| Formula | Symmetry | Case | Method | Result |
|---|---|---|---|---|
| Mo2SeTe3 | - | sheet, +0.5% uniaxial strain in its plane, at right angles to a shortest lattice vector | PET-OMAD-S (machine-learned potential) | energy relative to the unstrained cell 0.237 meV/atom; uniaxial stress, positive in tension 0.444 N/m |
| clinoenstatite (MgSiO3) | P21/c | +1.6% biaxial strain in the (010) plane | rigid-ion Morse (force field) | energy relative to the unstrained cell 3.239 meV/atom; mean in-plane stress, positive in tension 2.840 GPa |
| Fe1 Ni1 O2 | P3m1 | (0001) biaxial strain, ε = -1.2% | SevenNet-0 (machine-learned potential) | energy relative to the unstrained cell 2.275 meV/atom; mean in-plane stress, positive in tension -2.954 GPa |
| Si7 Sn1 | Amm2 | (001) biaxial strain, ε = -1% | LAK | energy relative to the unstrained cell 2.417 meV/atom; mean in-plane stress, positive in tension -1.704 GPa |
| antifluorite sodium selenide | Fm-3m | +2% uniaxial deformation along [001] | DFT (PBE) | energy relative to the unstrained cell 0.940 meV/atom; uniaxial stress, positive in tension 0.759 GPa |
| Ge1 O6 Sn1 Zn2 | R3 | (0001) biaxial strain, ε = -2.4% | optB88-vdW | energy relative to the unstrained cell 14.82 meV/atom; mean in-plane stress, positive in tension -9.153 GPa |
| hafnium oxide | Pbca | (001) biaxial strain, ε = +0.8% | SevenNet-0 (machine-learned potential) | energy relative to the unstrained cell 1.816 meV/atom; mean in-plane stress, positive in tension 3.115 GPa |
| Cl1 Lu1 O3 Ti1 | C2/m | (010) biaxial strain, ε = -0.8% | PET-MAD-S 1.6 (machine-learned potential) | energy relative to the unstrained cell 0.907 meV/atom; mean in-plane stress, positive in tension -1.260 GPa |
| Pb2STe | C2/m | +3% uniaxial strain along [001], other dimensions held | PET-OMat-S (machine-learned potential) | energy relative to the unstrained cell 6.038 meV/atom; uniaxial stress, positive in tension 2.002 GPa |
| Fe1 Mn1 Ni2 | P4/mmm | -3% (001) biaxial strain, out-of-plane dimension fixed | MEAM (force field) | energy relative to the unstrained cell 25.99 meV/atom; mean in-plane stress, positive in tension -12.88 GPa |
| delafossite copper aluminum oxide | R-3m | (0001) biaxial strain, ε = +2.4% | DFT-LDA | energy relative to the unstrained cell 11.89 meV/atom; mean in-plane stress, positive in tension 7.866 GPa |
| GaSe | - | sheet, +0.75% biaxial strain in its plane | r2SCAN meta-GGA | energy relative to the unstrained cell 0.899 meV/atom; mean in-plane stress, positive in tension 0.743 N/m |
| La2YLuO6 | Pm | -1.5% uniaxial strain along [100] | MACE-MPA-0 (machine-learned potential) | energy relative to the unstrained cell 1.005 meV/atom; uniaxial stress, positive in tension -1.417 GPa |
| Se2 Te3 Zn5 | I-4m2 | -1.5% uniaxial deformation along [001] | PET-OMat-S+D3(BJ) (machine-learned potential) | energy relative to the unstrained cell 0.703 meV/atom; uniaxial stress, positive in tension -0.577 GPa |
| HZO | I-4m2 | [110], [001] shear strain component = +1.5% | PET-OMat-S (machine-learned potential) | energy relative to the unstrained cell 0.313 meV/atom; shear stress 0.437 GPa |
| Pb2SSe | R-3m | +1% biaxial strain in the (11-20) plane | PET-OMAD-S (machine-learned potential) | energy relative to the unstrained cell 1.466 meV/atom; mean in-plane stress, positive in tension 0.841 GPa |